Simulation summary

NbScSr2O6 in I4/m, uniaxial strain ∥ [100]: +1.5% by LAK (remark: doubtful) => hole effective mass m_h* harmonically averaged over directions 2.064 m₀
AlYN2 in P4/mmm by PBEsol => hole effective mass m_h* harmonically averaged over directions 0.226 m₀
TiRbCsCl6 in F-43m by r2SCAN (remark: doubtful) => hole effective mass m_h* harmonically averaged over directions 2.189 m₀
W4SeS7 in Cm, (100) plane strained biaxially by -2% by GFN1-xTB (tight binding) (remark: doubtful: it relaxed to a cell whose proportions differ from the given one's by over 8%) => hole effective mass m_h* harmonically averaged over directions 0.788 m₀, strain energy per atom 10.62 meV/atom, average in-plane stress (tensile positive) -5.074 GPa
cubic double perovskite Sr2MgTeO6 by r2SCAN (remark: doubtful) => hole effective mass m_h* harmonically averaged over directions 1.131 m₀
monoclinic YLiO2, uniaxial strain ∥ [010]: -1.2% by PBEsol (remark: doubtful) => hole effective mass m_h* harmonically averaged over directions 1.411 m₀
ZrHf3O8 in P-4m2, (100) plane strained biaxially by +2% by r2SCAN => hole effective mass m_h* harmonically averaged over directions 1.285 m₀, strain energy per atom 7.216 meV/atom, average in-plane stress (tensile positive) 5.219 GPa
defect chalcopyrite Ga2HgSe4, +1.5% [001] uniaxial strain, lateral dimensions fixed by MS2 => hole effective mass m_h* harmonically averaged over directions 0.277 m₀
SnPb3O4 in Pm, (001) biaxial strain, ε_∥ = +2%, ε_⊥ = 0 by rev-vdW-DF2 (remark: doubtful) => hole effective mass m_h* harmonically averaged over directions 1.066 m₀
GaInAl2O6 in P-6m2 by rSCAN (remark: doubtful) => hole effective mass m_h* harmonically averaged over directions 1.826 m₀
GaAl3N4 in P-43m, -1.6% biaxial strain in the (001) plane by PBEsol => hole effective mass m_h* harmonically averaged over directions 0.919 m₀, strain energy per atom 4.886 meV/atom, average in-plane stress (tensile positive) -4.618 GPa
AlPS4 in I-4 by r2SCAN (remark: doubtful) => hole effective mass m_h* harmonically averaged over directions 1.039 m₀
AlBi3O6 in Imm2 by PBEsol => hole effective mass m_h* harmonically averaged over directions 0.861 m₀
Al3Sc5N8 in Pm by PBE => hole effective mass m_h* harmonically averaged over directions 0.430 m₀
Ti2SnBa3O9 in P4/mmm, at 16 GPa by PBE (remark: doubtful) => hole effective mass m_h* harmonically averaged over directions 1.331 m₀
YNaGe2O6 in P4/mmm, at 16 GPa by revPBE => hole effective mass m_h* harmonically averaged over directions 1.652 m₀